{"compound": "CHfZr", "space_group": "No. 31", "system": "in the HfTiC lattice", "method": "PBEsol", "electronic density of states near the Fermi level (within about 0.2 eV) [states/eV per atom]": 0.627, "ρ0λ averaged over transport directions [10⁻¹⁶ Ω m²]": 10.86}
{"compound": "AlV2Zn5", "space_group": "No. 21", "method": "HSE06", "electronic density of states near the Fermi level (within about 0.2 eV) [states/eV per atom]": 0.275, "spin polarization ratio near the Fermi energy [%]": -93.15, "largest on-site spin moment [Bohr magnetons]": 2.402}
{"compound": "Al4MoNbTi2", "space_group": "No. 47", "method": "PBEsol", "electronic density of states near the Fermi level (within about 0.2 eV) [states/eV per atom]": 0.558}
{"compound": "full-Heusler Co2GeMn", "system": "-4.5% (001) biaxial strain", "observed": "unstrained Co2GeMn (Fm-3m): ordered moment 3.61 μB (for Mn, spin moment, neutron scattering)", "method": "PBEsol", "electronic density of states near the Fermi level (within about 0.2 eV) [states/eV per atom]": 0.659, "⟨vF⟩ [10⁵ m/s]": 2.907, "spin polarization ratio near the Fermi energy [%]": 10.92, "largest on-site spin moment [Bohr magnetons]": 2.897, "E(ε) − E(0) [meV per atom]": 38.88, "⟨σ∥⟩ (tension positive) [GPa]": -8.497}